First-principles data

Calculations on the complex formed by substitutional B and substitutional Au in Si (charge 0, Cs but nearly C3v symmetry, local vibrational mode: the 2nd highest of 2) with r2SCAN meta-GGA (remark: the ground state's spin is unsure; a nearby empty level may soften the modes too much; another spin is lower in r2SCAN) yield a harmonic frequency ω of 609 cm-1, an ω_harm (64-site cell, 1 k-point) of 637 cm-1, a harmonic vibrational frequency with the defect's ¹¹B replaced by ¹⁰B of 631 cm-1 and a harmonic frequency with one ²⁸Si atom 2.06 Å from the defect's B replaced by ³⁰Si of 606 cm-1.